Computed values

| Crystal | Symmetry | Functional | Magnetic moment per atom [μB/atom] |
|---|---|---|---|
| PbSnP4N8 | R3m | r²SCAN+rVV10 | 0.00 |
| LaSn | I41/amd | r²SCAN | 0.00 |